Computed values

compound & space group & theory & result \\
\hline
K₂AgH₃ & Cmce, No. 64 & r2SCAN & K 3p orbital occupancy per atom 6.0; VBM-referenced center of mass of the occupied K 3p partial DOS -13.87 eV; Ag 4d orbital occupancy per atom 9.8; VBM-referenced center of mass of the occupied Ag 4d partial DOS -3.38 eV; H 1s orbital occupancy per atom 1.5; VBM-referenced center of mass of the occupied H 1s partial DOS -2.37 eV \\
CaO₂ & Cmcm, No. 63 & r2SCAN & O 2p orbital occupancy per atom 4.7; VBM-referenced center of mass of the occupied O 2p partial DOS -3.27 eV \\
Sc3HfZr & C2/m & r2SCAN & Sc 3d orbital occupancy per atom 1.8; occupied Sc 3d band centre relative to EF -0.94 eV; Hf 5d orbital occupancy per atom 3.2; occupied Hf 5d band centre relative to EF -1.13 eV; Zr 4d orbital occupancy per atom 3.3; occupied Zr 4d band centre relative to EF -1.21 eV \\
C₁₀H₁₃NO₄ & P-1, No. 2 & r2SCAN+rVV10 & C 2p orbital occupancy per atom 2.6; VBM-referenced center of mass of the occupied C 2p partial DOS -4.82 eV; H 1s orbital occupancy per atom 0.7; VBM-referenced center of mass of the occupied H 1s partial DOS -4.68 eV; O 2p orbital occupancy per atom 4.5; VBM-referenced center of mass of the occupied O 2p partial DOS -3.31 eV \\
Sc₂Hf₃Fe₂ & C2/m, No. 12 & r2SCAN & Sc 3d orbital occupancy per atom 1.8; occupied Sc 3d band centre relative to EF -1.43 eV; Hf 5d orbital occupancy per atom 3.2; occupied Hf 5d band centre relative to EF -1.86 eV; Fe 3d orbital occupancy per atom 7.0; occupied Fe 3d band centre relative to EF -1.81 eV \\
CsHg2Np3Cl12 & C2/m & r2SCAN+U & Cs 5p orbital occupancy per atom 6.0; occupied Cs 5p band centre relative to EF -7.87 eV; Hg 5d orbital occupancy per atom 10; occupied Hg 5d band centre relative to EF -5.29 eV; Np 6d orbital occupancy per atom 1.9; Np 5f orbital occupancy per atom 4.0 \\
Sc₂Zn₃Ge & Pmm2, No. 25 & r2SCAN & Ge 4p orbital occupancy per atom 3.6; occupied Ge 4p band centre relative to EF -3.35 eV \\
Al(SO₄)(OH) & C2/c, No. 15 & r2SCAN & O 2p orbital occupancy per atom 5.0; VBM-referenced center of mass of the occupied O 2p partial DOS -3.30 eV \\
Ag3IrBr8 & R-3m & r2SCAN+rVV10 & Ag 4d orbital occupancy per atom 9.8; occupied Ag 4d band centre relative to EF -2.92 eV; Ir 5d orbital occupancy per atom 7.5; occupied Ir 5d band centre relative to EF -2.94 eV; Br 4p orbital occupancy per atom 5.3; occupied Br 4p band centre relative to EF -2.83 eV \\
LiZrNiGa & F-43m, No. 216 & r2SCAN & Zr 4d orbital occupancy per atom 3.3; VBM-referenced center of mass of the occupied Zr 4d partial DOS -1.59 eV; Ni 3d orbital occupancy per atom 8.8; VBM-referenced center of mass of the occupied Ni 3d partial DOS -1.72 eV; Ga 4s orbital occupancy per atom 1.2; VBM-referenced center of mass of the occupied Ga 4s partial DOS -6.45 eV \\
Cr₃Se₃S & Cm, No. 8 & r2SCAN & Cr 3d orbital occupancy per atom 4.7; occupied Cr 3d band centre relative to EF -2.81 eV; Se 4p orbital occupancy per atom 4.6; occupied Se 4p band centre relative to EF -3.91 eV; S 3p orbital occupancy per atom 4.7; occupied S 3p band centre relative to EF -4.18 eV \\
MgRuIn & Cmcm, No. 63 & r2SCAN & Ru 4d orbital occupancy per atom 7.8; occupied Ru 4d band centre relative to EF -1.45 eV; In 5s orbital occupancy per atom 1.2; occupied In 5s band centre relative to EF -6.04 eV; In 5p orbital occupancy per atom 2.5; occupied In 5p band centre relative to EF -3.03 eV \\
V₃O₇ & I4/mmm, No. 139 & r2SCAN+U & V 3d orbital occupancy per atom 2.9; occupied V 3d band centre relative to EF -4.99 eV; O 2p orbital occupancy per atom 4.7; occupied O 2p band centre relative to EF -4.40 eV \\
Pd₂Au₅Zn₅ & C2/m, No. 12 & r2SCAN & Pd 4d orbital occupancy per atom 9.5; occupied Pd 4d band centre relative to EF -2.97 eV; Au 5d orbital occupancy per atom 9.8; occupied Au 5d band centre relative to EF -5.00 eV; Zn 3d orbital occupancy per atom 10; occupied Zn 3d band centre relative to EF -7.73 eV \\
LaMg₂SnN & P4/mmm, No. 123 & r2SCAN & Sn 5p orbital occupancy per atom 3.5; occupied Sn 5p band centre relative to EF -2.04 eV; N 2p orbital occupancy per atom 4.5; occupied N 2p band centre relative to EF -3.51 eV \\
MgZr5Zn3 & P63/mcm & r2SCAN & Zr 4d orbital occupancy per atom 3.4; occupied Zr 4d band centre relative to EF -1.39 eV; Zn 3d orbital occupancy per atom 9.9; occupied Zn 3d band centre relative to EF -6.99 eV \\
Sr₂InIrO₆ double perovskite & - & r2SCAN & In 5s orbital occupancy per atom 0.5; VBM-referenced center of mass of the occupied In 5s partial DOS -6.96 eV; In 5p orbital occupancy per atom 0.7; VBM-referenced center of mass of the occupied In 5p partial DOS -4.90 eV; Ir 5d orbital occupancy per atom 6.3; VBM-referenced center of mass of the occupied Ir 5d partial DOS -4.53 eV \\
DyAl & Pbcm, No. 57 & r2SCAN & Dy 5d orbital occupancy per atom 2.1; occupied Dy 5d band centre relative to EF -1.67 eV; Al 3p orbital occupancy per atom 2.3; occupied Al 3p band centre relative to EF -2.32 eV \\
LaGdS₂ & R-3m, No. 166 & r2SCAN & La 5d orbital occupancy per atom 2.2; La 4f orbital occupancy per atom 0.2; occupied La 4f band centre relative to EF -2.44 eV; Gd 5d orbital occupancy per atom 2.1; Gd 4f orbital occupancy per atom 7.1; occupied Gd 4f band centre relative to EF -6.02 eV \\
Hf4CuGe4 & C2/m & r2SCAN & Hf 5d orbital occupancy per atom 3.2; occupied Hf 5d band centre relative to EF -2.47 eV; Cu 3d orbital occupancy per atom 9.7; occupied Cu 3d band centre relative to EF -3.65 eV; Ge 4s orbital occupancy per atom 1.3; occupied Ge 4s band centre relative to EF -9.65 eV \\
C19H15FO2 & P-1 & r2SCAN+rVV10 & C 2p orbital occupancy per atom 2.8; VBM-referenced center of mass of the occupied C 2p partial DOS -4.80 eV; H 1s orbital occupancy per atom 0.7; VBM-referenced center of mass of the occupied H 1s partial DOS -5.69 eV; O 2p orbital occupancy per atom 4.6; VBM-referenced center of mass of the occupied O 2p partial DOS -4.63 eV \\
C₁₃H₁₇NO₃SSe₂ & P-1, No. 2 & r2SCAN+rVV10 & N 2p orbital occupancy per atom 3.8; VBM-referenced center of mass of the occupied N 2p partial DOS -5.77 eV; Se 4p orbital occupancy per atom 4.0; VBM-referenced center of mass of the occupied Se 4p partial DOS -2.55 eV; S 3p orbital occupancy per atom 1.5; VBM-referenced center of mass of the occupied S 3p partial DOS -8.35 eV \\
NbFeAs & F-43m, No. 216 & r2SCAN & Nb 4d orbital occupancy per atom 4.3; VBM-referenced center of mass of the occupied Nb 4d partial DOS -2.46 eV; Fe 3d orbital occupancy per atom 7.1; VBM-referenced center of mass of the occupied Fe 3d partial DOS -1.48 eV; As 4s orbital occupancy per atom 1.5; VBM-referenced center of mass of the occupied As 4s partial DOS -11.94 eV \\
Pd₃Zn₂Al & P-3m1, No. 164 & r2SCAN & Pd 4d orbital occupancy per atom 9.5; occupied Pd 4d band centre relative to EF -3.62 eV; Zn 3d orbital occupancy per atom 10; occupied Zn 3d band centre relative to EF -7.62 eV; Al 3p orbital occupancy per atom 2.5; occupied Al 3p band centre relative to EF -3.96 eV \\